Within transition-state theory on rev-vdW-DF2//r2SCAN+rVV10, the reaction O-[C6H15Si]* + Hf(NMe2)4 → O-Hf(NMe2)3* + [C6H15Si]NMe2 (Hf(NMe2)4 = tetrakis(dimethylamido)hafnium) at a full inhibitor layer of butyl(dimethylamino)dimethylsilane (bound by SiMe2(nBu)(NMe2) + H* → SiC6H15* + C2H7N; 2.5 per nm²) on non-crystalline HfO2 with 6.7 surface OH groups per square nanometer (at a gas pressure of 10 Pa, in a 1.19 nm² simulation cell) (remark: not checked against measurements; from a constrained structure, not a true saddle; one patch of a glass that a learned potential made; with estimated vibrations) is found to have a log10 k_fwd (k_fwd in s⁻¹, adsorbed reactant) at 250 °C of -35.8.